{"compound": "Ba2CoS2Br2", "space_group": "I4/mmm", "system": "spins ferromagnetic", "method": "DFT-PBE", "formation energy [eV per atom]": -1.55}
{"compound": "TaSbBr", "system": "freestanding sheet, with the lattice vectors of TaAsBr", "method": "DFT-PBE", "mean distance to the nearest neighbour [Å]": 2.771, "height between the outermost atoms [Å]": 3.914, "mean distance from the Sb site to its 3 nearest neighbours [Å]": 2.939}